First-principles data

compound, space group, method, remark, magnetization M [μ_B/atom]
LiTb3MgNi3, Cm, GGA-PBEsol, 4f moments left out, 0.0
tetragonal Cu₂WTe₄, I4̄2m, r²SCAN, -, 0.0
MgAl6C3O4, R3, r²SCAN, -, 0.0
monoclinic LiSO₃Cl, C2/m, r2SCAN+rVV10, -, 0.0
rhombohedral Ca₃S₂F₂, R3̄m, GGA-PBEsol, -, 0.0
monoclinic K₂WO₄, C2/m, r²SCAN, -, 0.0
α-quartz-type GaAsO₄, P3₁21, r²SCAN, -, 0.0
tetragonal LaCo₂B₂C, I4/mmm, r²SCAN, -, 0.0
triclinic Na₄TiO₄, P1̄, r²SCAN, -, 0.0
rhombohedral In(OH)₃, R3c, r²SCAN, -, 0.0
orthorhombic Li₃AgO₂, Ibam, r²SCAN, -, 0.0
triclinic Ag₃Al₃(PO₄)₄, P1̄, r²SCAN, -, 0.0
rhombohedral NaHf₃P₄, R3̄m, r²SCAN, -, 0.0
tetragonal BaMoO₄, -, r²SCAN, -, 0.0
cubic Ba₂ZrSnO₆, Fm3̄m, r²SCAN, -, 0.0
tetragonal BaRu₂Ge₂, I4/mmm, r²SCAN, -, 0.0
orthorhombic CaAsO₂I, Cmcm, r²SCAN, -, 0.0
orthorhombic CsLaCdSe₃, Cmcm, r2SCAN+rVV10, -, 0.0
rhombohedral Pd₃In₅, R3̄m, r²SCAN, -, 0.0
MgZn2N2, C2/c, r²SCAN, -, 0.0
Li4TiS4, I-4, r2SCAN+rVV10, -, 0.0
ZnGa2Br4, Fddd, r2SCAN+D4, -, 0.0
tetragonal Th₃Rh₂B₂C₃, I4/mmm, r²SCAN, -, 0.0
rhombohedral Ba₂Sr₂Cu₁₅, R3̄m, GGA-PBE, -, 0.0
tetragonal SrIr₂Al₄, I4/mcm, r²SCAN, -, 0.0
trigonal Ti₉Al₅N₅, P3m1, r2SCAN+rVV10, -, 0.0
KIrB, P63/mmc, r²SCAN, -, 0.0
hexagonal Ga₃AlSbAs₃, P6₃mc, r2SCAN+rVV10, -, 0.0
tetragonal YBi₂O₄I, P4/mmm, r2SCAN+rVV10, -, 0.0
rhombohedral KErTe₂, R3̄m, r2SCAN+rVV10, 4f moments left out, 0.0
rhombohedral KIrTe₂, R3̄m, r2SCAN+rVV10, -, 0.0
Ac3Au2Si2, Imm2, r²SCAN, -, 0.0